DFT results

| compound | system | theory | remark | result |
|---|---|---|---|---|
| HfO2(001) (monoclinic, hydroxylated, bridging OH at 7.6 nm⁻²) | Cl atom (in CH3AlCl; bonded to Al, and to Hf of the surface; accepting an H bond from O) of the adsorbed product of the step O-H* + AlMe2Cl → O-AlMeCl* + CH4, coverage 0.95 × 10¹⁴ cm⁻² | HSE06 ΔSCF on r2SCAN+rVV10 geometries | not checked against measurements; the product may have lower forms | Cl 2p3/2 BE shift from gas-phase Al(CH3)2Cl Cl bonded to Al -1.69 eV |
| hydroxylated h-La2O3(0001) with 10.0 OH nm⁻² | Cl atom (in Cl5Si2; bonded to Si) of the adsorbed product of the step O-H* + Si2Cl6 → O-Si(SiCl3)Cl2* + HCl (SiCl3 = trichlorosilyl), coverage 0.83 × 10¹⁴ cm⁻² | PBEsol ΔSCF on r2SCAN+rVV10 geometries | not checked against measurements; one of several forms of this termination; the surface is metastable, as it has a lower form; the product may have lower forms; a little less sure, as it converged slowly | Cl 2p3/2 binding energy shift relative to Cl bonded to Si in gas-phase Si2Cl6 -4.50 eV |
| bare Cu(100) | Cl atom (bonded to B, and to 2 Cu of the surface) of intact adsorbed BCl3, coverage 0.99 per nm² | r2SCAN ΔSCF on r2SCAN+rVV10 geometries | not checked against measurements | BE(Cl 2p3/2) + Φ(adsorbate-free surface) − BE(Cl 2p3/2, Cl bonded to B in BCl3 gas) -2.80 eV; Cl 2p3/2 BE shift, initial-state part (adsorbate-free surface WF added, reference: Cl bonded to B in gas-phase BCl3) 0.34 eV; electronic relaxation part of the work-function-corrected chlorine 2p3/2 XPS shift vs. Cl attached to B in BCl3 vapour (Φ of the adsorbate-free surface added) -3.14 eV |
| AlN(10-10) (clean surface) | Cl atom (bonded to Al of the surface) of reacted SiHCl3 (split into Cl2HSi (on Al and N) and Cl (on Al)), coverage 1.08 × 10¹⁴ cm⁻² | r2SCAN ΔSCF on r2SCAN+rVV10 geometries | not checked against measurements; other products may be lower | Cl 2p3/2 binding energy shift relative to Cl bonded to Si in gas-phase SiHCl3 -2.75 eV; initial-state component of the Cl 2p3/2 binding energy shift with respect to Cl bound to Si in gaseous SiHCl3 -1.24 eV; final-state relaxation contribution to the Cl 2p3/2 chemical shift from chlorine bonded to silicon in the free SiHCl3 molecule -1.51 eV |
| Ir(111)-(2×2)-O (θ = 1/4, fcc sites) | Cl atom (bonded to Ir of the surface) of reacted NbCl5 (split into Cl4Nb (on Ir and O) and Cl (on Ir)), coverage 0.98 × 10¹⁴ cm⁻² | r2SCAN ΔSCF on r2SCAN+rVV10 geometries | not checked against measurements; other products may be lower | ΔEB(Cl 2p3/2) + Φ(adsorbate-free surface), relative to the average over 5 Cl bonded to Nb in gaseous NbCl5 -3.39 eV; initial-state part of the Cl 2p3/2 shift (relative to Cl bonded to Nb in gaseous NbCl5, a mean over 5 such atoms, after adding the adsorbate-free surface's work function) -0.79 eV; final-state (screening) part of the Cl 2p3/2 shift (relative to Cl bonded to Nb in gaseous NbCl5, a mean over 5 such atoms, after adding the adsorbate-free surface's work function) -2.60 eV |
| hydroxylated monoclinic ZrO2(001), with 7.5 bridging OH per nm² | Cl atom (bonded to Zr of the surface; accepting an H bond from O) of reacted SiMe3Cl (split into C3H9Si (on O) and Cl (on Zr)), coverage 0.93 per nm² | HSE06 ΔSCF on r2SCAN+rVV10 geometries | not checked against measurements; other products may be lower | ΔBE(Cl 2p3/2) relative to gas-phase (CH3)3SiCl (Cl bonded to Si) -2.66 eV |
| bare (10-10) face of beta-Si3N4 | Cl atom (in Cl2Zr; bonded to Zr, and to Si of the surface) of reacted ZrCl4 (split into Cl2Zr (on N and Si) and 2 × Cl (on Si)), coverage 0.76 × 10¹⁴ cm⁻² | r2SCAN ΔSCF on r2SCAN+rVV10 geometries | not checked against measurements; other products may be lower | Cl 2p3/2 binding energy shift relative to Cl bonded to Zr in gas-phase ZrCl4 0.55 eV; initial-state component of the Cl 2p3/2 binding energy shift with respect to Cl bound to Zr in gaseous ZrCl4 1.69 eV; final-state relaxation contribution to the Cl 2p3/2 chemical shift from chlorine bonded to zirconium in the free ZrCl4 molecule -1.14 eV |
| bixbyite (Ia-3) In2O3 with a hydroxylated (111) face carrying bridging OH at an areal density of 3.4 nm⁻² | Cl atom (bonded to 2 In of the surface) of reacted SiMe3Cl (split into C3H9Si (on O) and Cl (on In)), coverage 0.56 × 10¹⁴ cm⁻² | PBEsol ΔSCF on r2SCAN+rVV10 geometries | not checked against measurements; other products may be lower | ΔBE(Cl 2p3/2) relative to gas-phase (CH3)3SiCl (Cl bonded to Si) -2.92 eV |
| hydroxylated (0001) surface of wurtzite ZnO with 5.6 bridging OH groups per nm² | Cl atom (bonded to 2 Zn of the surface; accepting an H bond from O) of reacted HCl (split into Cl (on Zn) and H (on O)), coverage 0.92 × 10¹⁴ cm⁻² | r2SCAN ΔSCF on r2SCAN+rVV10 geometries | not checked against measurements; the slab has an unscreened polarization field; other products may be lower | Cl 2p3/2 binding energy shift relative to Cl bonded to H in gas-phase HCl -5.50 eV; initial-state component of the Cl 2p3/2 binding energy shift with respect to Cl bound to H in gaseous HCl -2.58 eV; final-state relaxation contribution to the Cl 2p3/2 chemical shift from chlorine bonded to hydrogen in the free HCl molecule -2.92 eV |
| Si(100)-(2×1), with one OH and one H on each dimer, and every OH on the same side of the row | Cl atom (in Cl2S, which has no bond to the surface; bonded to S; one of 2 alike) of reacted SOCl2 (split into Cl2S (with no bond to the surface) and O (on Si)), coverage 0.85 per nm² | PBEsol ΔSCF on r2SCAN+rVV10 geometries | not checked against measurements; the surface is metastable, as it has a lower form; other products may be lower; less sure, as electrons probably drifted into a level that the hole pulls down | Cl 2p3/2 binding energy shift relative to Cl bonded to S in gas-phase SOCl2 -1.79 eV |
| clean amorphous Al2O3 surface | Cl atom (bonded to Si, and to Al of the surface) of intact adsorbed SiH2Cl2, coverage 0.90 × 10¹⁴ cm⁻² | r2SCAN ΔSCF on r2SCAN+rVV10 geometries | not checked against measurements; one small patch, and a learned potential made the glass; at best metastable, as a reacted form is lower | Cl 2p3/2 binding energy shift relative to Cl bonded to Si in gas-phase SiH2Cl2 0.37 eV; initial-state component of the Cl 2p3/2 binding energy shift with respect to Cl bound to Si in gaseous SiH2Cl2 1.46 eV; final-state relaxation contribution to the Cl 2p3/2 chemical shift from chlorine bonded to silicon in the free SiH2Cl2 molecule -1.09 eV |
| bare (010) face of beta-Ga2O3 | Cl atom (in BCl2; bonded to B, and to Ga of the surface) of reacted BCl3 (split into BCl2 (on Ga and O) and Cl (on Ga)), coverage 0.73 × 10¹⁴ cm⁻² | HSE06 ΔSCF on r2SCAN+rVV10 geometries | not checked against measurements; the surface is metastable, as it has a lower form; other products may be lower | Cl 2p3/2 binding energy shift relative to Cl bonded to B in gas-phase BCl3 -1.09 eV |